Computed values

MACE-MPA-0 (machine-learned potential) run on technetium phosphide Tc₂P₃ in C2/m, (100)-oriented surface, 10.2 Å thick finished: specific surface energy = 1.0 J m-2
r²SCAN+rVV10 run on francium rubidium silver antimonide FrRb₂Ag₃Sb₂ in R3̄m finished: computed widest DOS gap near the Fermi level EF = 1.344 eV, computed energy gap between occupied and unoccupied states = 1.344 eV